First-principles data

LAK predicts that filled beta-cristobalite-type CsTaN2 has an electron effective mass of 0.42 electron masses.
HSE06 predicts that HfTi2SiC4 (No. 156) (+1.6% biaxial strain in the (0001) plane) has a calculated band gap of 1.54 eV.
BEEF-vdW predicts that Ti4Mo3Ir (No. 47) (remark: doubtful: it includes the strain energy of another functional's geometry) has a formation energy of -0.32 eV per atom.
PBEsol gives Mg3Hf2TiIr3Ga3 (No. 44) (+3.6% biaxial strain in the (001) plane) an energy relative to the unstrained cell of 13.41 meV/atom and a mean in-plane stress, positive in tension of 4.055 GPa.
PBEsol gives Sc2AuIn (No. 123) (at 2 GPa) a volume of 19.9 Å³ per atom.
optB88-vdW gives YPt4Ag (No. 216) a volume of 18.1 Å³ per atom.
PET-OMAD-S (machine-learned potential) predicts that Ga2AlP2Bi (I-4m2) has a lowest optical phonon at the zone centre (negative if imaginary) of 55.20 cm⁻¹.
PBEsol predicts that ordered Cd0.75Hg0.25SnS (No. 8) has a shear modulus (Hill average) of 12.51 GPa, a Young's modulus (Hill average) of 33.94 GPa, a highest zone-centre vibration of the computed cell of 245.4 cm⁻¹, a Poisson's ratio (Hill average) of 0.357, a longitudinal speed of sound in a polycrystal of 2.932 km/s and a transverse speed of sound in a polycrystal of 1.384 km/s.